Computed values

Formula, Case, Functional, Remark, Core-level C 1s binding-energy shift (relative to C bonded to 3 H and C in gaseous CCTBA) [eV]
CH3-terminated amorphous SiO2 (4.1 Si-CH3 nm⁻²), "C atom (in a molecule with no bond to the surface; bonded to 3 H and C; one of 3 alike) of intact adsorbed dicobalt hexacarbonyl tert-butylacetylene, surface concentration Γ = 0.69 nm⁻²", PBEsol ΔSCF on r2SCAN+rVV10 geometries, "not checked against measurements; one small patch, and a learned potential made the glass", -1.14